DFT results

[r2SCAN] tetragonal NaNpW2O8 in #82: V/N = 13 A^3/atom
[r2SCAN] monoclinic barium indate in #15: second-order elastic constant C46 = -8.9 GPa
[r2SCAN] tetragonal KSr2BiF8 in #139: electric field gradient (EFG) V_zz at fluorine nuclei = 3.95 ×10²¹ V/m², electric field gradient asymmetry η at the fluorine nucleus = 0.38
[r2SCAN + SOC] KMgP in P4/nmm: SOC-induced valence-band spin splitting = 0.00 meV, coefficient α of the SOC-induced valence-band spin splitting = 0.00 eV Å, spin splitting Δ_CB = 0.00 meV, conduction-band spin-splitting coefficient α = 0.00 eV Å
[r2SCAN+U] trigonal FrCe(SO4)2 in #147: formation energy from the elements = -2.3 eV atom⁻¹
[r2SCAN] orthorhombic LaIrAl in #62: unsigned quadrupole coupling constant (QCC) of Al = 8.19 MHz, Al NQR frequency ν_NQR (highest line) = 2.32 MHz
[r2SCAN] tetragonal TlCu2MnS4 in #121: bare Drude plasma energy = 2.38 eV, minimum principal-axis bare plasma energy ħω_p,min = 2.25 eV, energy of the lowest plasmon mode = 15.92 eV, solar absorptance at zero transmittance = 71 %, T_vis of a 10 nm film = 59 %, spectral width of the indefinite-permittivity range = 0.00 eV
[r2SCAN] tetragonal FrAcF4 in #123: formation energy from the elements = -4.0 eV atom⁻¹